r2SCAN+rVV10 predicts that the clean GaN(10-10) surface after uptake of 18.3 F atoms/nm² (A = 0.99 nm² per surface cell) (remark: a rebuilt layer, which a real surface needn't reach; from a provisional projection) has an average ICOHP per intact Ga–N backbond prior to modification, for raised surface Ga coordinated to 4 added F of -7.83 eV and a bond-averaged ICOHP after modification between a lifted surface Ga bound to 4 added F and the N neighbours to which it is still back-bonded of -6.16 eV.

r2SCAN+rVV10 predicts that a rearranged NH2- and NH-terminated amorphous Si3N4 surface at an adsorbed HF coverage of 1.7 nm⁻² (A = 1.16 nm² per surface cell) (remark: a rebuilt layer, which a real surface needn't reach; from a provisional projection; one patch of a glass that a learned potential made) has a back-bond strength as mean ICOHP before modification, Si–N bonds that stay intact at surface Si bonding to 1 added F of -8.30 eV and a mean ICOHP of the intact Si–N back bonds after modification, for surface Si bonded to 1 added F of -8.51 eV.

r2SCAN+rVV10 gives initially clean AlN(10-10) with 4.3 adsorbed HF molecules per nm² (A = 0.93 nm² per surface cell) (remark: from a provisional projection) a back-bond strength as mean ICOHP before modification, Al–N bonds that stay intact at surface Al bonding to 1 added F of -6.41 eV and a mean ICOHP of the intact Al–N back bonds after modification, for surface Al bonded to 1 added F of -5.46 eV.

r2SCAN+rVV10 predicts that initially bare TiN(100), after adsorbing 5.6 Br per nm² (0.71 nm² cell) (remark: from a provisional projection) has a back-bond strength as mean ICOHP before modification, Ti–N bonds that stay intact at surface Ti bonding to 1 added Br of -3.52 eV and a mean ICOHP of the intact Ti–N back bonds after modification, for surface Ti bonded to 1 added Br of -3.06 eV.